- the reaction IrCl(CO)3* → IrCl(CO)2* + CO* on Ir(111) precovered with 21.3 B per nm², 1.03 nm² cell: harmonic transition-state theory on optB88-vdW//rev-vdW-DF2 (remark: the same calculation in rev-vdW-DF2 missed its lab check on clean surfaces' barriers; the barrier may be too high, as the path starts above the reactants' lowest state; the search may have missed a lower arrangement of the layer; may be too fast, as any rise to the separated fragments isn't counted) reactive sticking coefficient at 300 °C (log10) 0.0
- ZrO2:(Sc,W) in the polar Pca2₁ phase, on 12.5% and 6.25% of cation sites respectively, stress-free, one quasi-random Zr26Sc4W2O64 cell, single domain, axis 1 the long one and 3 along the polarization as counted from fluorite: PBEsol (remark: not checked against measurements) piezoelectric coefficient d33 -2.7 pm/V, piezoelectric coefficient d31 -5.2 pm/V, piezoelectric coefficient d32 -3.2 pm/V, piezoelectric coefficient d15 -5.5 pm/V, piezoelectric coefficient d24 8.9 pm/V, d33,f of a substrate-clamped film along the c axis -5.12 pm/V